First-principles data

At the r2SCAN level, rhombohedral Al5 Bi3 Ga2 P4 [R3m] shows an E_f of -0.27 eV atom⁻¹.
At the PET-OMat-S (machine-learned potential) level, rhombohedral ordered YTe0.5S0.5 [R-3m] shows an E_f of -1.69 eV atom⁻¹.
At the PBEsol level, CrMnPd6 [P4/mmm] shows an E_f of -0.11 eV atom⁻¹.
At the SevenNet-0 (machine-learned potential) level, an isolated sheet of ordered ScSbS0.5Te2.5 shows an E_f of -0.76 eV atom⁻¹.